First-principles data

DFT (PBEsol) predicts that the band of the symmetric C-H stretch of CH3 bonded to C (one mode per cell) at the reacting site after the step O-H* + Si(nPr)(OMe)3 → O-Si(nPr)(OMe)2* + MeOH on α-cristobalite SiO₂(101) slab bearing 4.9 single silanols (≡Si-OH) per square nanometer of surface (1.6 nm² per periodic cell) (remark: the product may have lower forms) has an average length of the stretching bonds of 1.105 Å.
rev-vdW-DF2 gives the band of the Sb-H stretch of SbH2 bonded to Si (the higher in wavenumber of 2 such; one mode per cell) at the reacting site after the step SbH3(g) → SbH2* + H* (at the two atoms of one dimer (bare Si and bare Si)) on clean 2×1-reconstructed Si(001) surface (2.4 nm² per periodic cell) (remark: the product may have lower forms) an average length of the stretching bonds of 1.745 Å.